Computed values

We ran r2SCAN+rVV10//rev-vdW-DF2 on the reaction Ru(EtCp)2(g) + 14 HCOOH(g) → Ru(s) + 28 CO(g) + 23 H2(g) (remark: this method missed its lab check, putting depositions too far uphill) and found that its electronic energy of reaction is 38.58 eV, its reaction Gibbs energy at 200 °C with all gaseous species at partial pressures of 1 bar is 8.63 eV, its reaction Gibbs energy at 300 °C with all gaseous species at partial pressures of 1 bar is 3.64 eV and its reaction Gibbs energy at 400 °C with all gaseous species at partial pressures of 1 bar is -1.38 eV. We ran RPBE//rev-vdW-DF2 on the gas-to-solid reaction forming one Rh(s) from RhF6(g) and 3/2 N2H4(g), with 3/2 N2(g) and 6 HF(g) as by-products (remark: this method missed its lab check, putting depositions too far uphill) and found that its electronic energy of reaction is -7.96 eV, its reaction Gibbs energy at 200 °C with all gaseous species at partial pressures of 1 bar is -11.66 eV, its reaction Gibbs energy at 300 °C with all gaseous species at partial pressures of 1 bar is -12.36 eV and its reaction Gibbs energy at 400 °C with all gaseous species at partial pressures of 1 bar is -13.06 eV. We ran rev-vdW-DF2 on the gas-to-solid reaction forming one Mo(s) from MoF5(g) and 5/2 H2O(g), with 5/4 O2(g) and 5 HF(g) as by-products (remark: this method missed its lab check, putting depositions too far uphill) and found that its electronic energy of reaction is 6.68 eV, its reaction Gibbs energy at 200 °C with all gaseous species at partial pressures of 1 bar is 4.96 eV, its reaction Gibbs energy at 300 °C with all gaseous species at partial pressures of 1 bar is 4.63 eV and its reaction Gibbs energy at 400 °C with all gaseous species at partial pressures of 1 bar is 4.30 eV. When the reaction Ir(C2H4)2Cp(g) + 19/2 H2(g) → Ir(s) + C2H4(g) + 7 CH4(g) is calculated with optB88-vdW//rev-vdW-DF2 (remark: this method missed its lab check, putting depositions too far uphill), the electronic energy of reaction is -8.44 eV, the reaction Gibbs energy at 200 °C with all gaseous species at partial pressures of 1 bar is -6.10 eV, the reaction Gibbs energy at 300 °C with all gaseous species at partial pressures of 1 bar is -5.90 eV and the reaction Gibbs energy at 400 °C with all gaseous species at partial pressures of 1 bar is -5.67 eV.